DFT results

Task: estimate the DFT-r2SCAN result for the hexagonal WMoC$_2$(0001) surface (No. 187) (slab: large).
Answer: DFT-r2SCAN H$_2$O adsorption energy -1.42 eV, DFT-r2SCAN NH$_3$ adsorption energy -1.88 eV and E$_{ads}$(H$_2$O) − E$_{ads}$(NH$_3$) (r2SCAN) 0.45 eV

Q: What does DFT-r2SCAN give for the trigonal Ti$_3$GaAlC$_2$(0001) surface (No. 156)?
A: The surface energy γ is 1.0 J/m2.

Task: estimate the DFT-HSE06 result for orthorhombic Be$_7$AlAsTe$_7$ (No. 25) (carriers: holes).
Answer: m$_h$* in the lightest direction (HSE06) 0.40 m₀, HSE06 hole effective mass along the heaviest direction 0.43 m₀, assured HSE06 hole DOS effective mass 0.57 m₀, hole Fermi surface complexity factor (HSE06) 1.6, assured p-type complexity factor at the HSE06 level 1.6 and min[E$_{VB1}$(k) − E$_{VB2}$(k)] for the top two valence bands near the VBM (HSE06) 0.01 eV

Q: What does r²SCAN+rVV10 give for monoclinic AgGe$_3$Te$_4$ (No. 6)?
A: The mass per unit volume is 6.75 g cm⁻³, the E$_{hull}$ (compound itself excluded from the hull) is 27 meV atom⁻¹, the cohesive energy of the solid is 3.21 eV atom⁻¹ and the D(E$_F$) is 0.34 per eV per atom.